SrSb3 [#12] by SevenNet-l3i5 (machine-learned potential) → formation energy -0.43 eV per atom
Pb2TiSnO6 [P4mm] by DFT (PBEsol) → formation energy -1.90 eV per atom
In3GaAs4 [#25] by r²SCAN+D4 → formation energy -0.38 eV per atom
Sc2ZrGaC [P4/mmm] by MACE-MPA-0 (machine-learned potential) → formation energy -0.66 eV per atom
ZrHgSe2 [#166] by DFT (LDA) (remark: doubtful: it includes the strain energy of another functional's geometry) → formation energy -0.90 eV per atom
InCdSb [#186] by hybrid DFT (HSE06) → formation energy 0.05 eV per atom
ScRhPt2 [#123] by MS-B86bl → formation energy -0.95 eV per atom
W2SSe3 [#2] by DFT (LDA) (remark: doubtful: it includes the strain energy of another functional's geometry) → formation energy -0.58 eV per atom
RbKZn2As2 [#164] by revTPSS → formation energy -0.41 eV per atom
Rb4AuCl3 [#221] by AM05 → formation energy -1.45 eV per atom
MgSn3S2Se2 [R3m] by hybrid DFT (HSE06) → formation energy -0.60 eV per atom
YScCu [#107] by DFT (r2SCAN) → formation energy -0.14 eV per atom
LaYRu2Co2B4 [#21] by SevenNet-l3i5 (machine-learned potential) → formation energy -0.49 eV per atom
CdBi2HfO6 [R3] by r²SCAN-L → formation energy -2.02 eV per atom
InScGaAl2N5 [#8] by DFT (r2SCAN) → formation energy -1.11 eV per atom
SrMgCu2Zn2 [#164] by DFT (LDA) → formation energy -0.16 eV per atom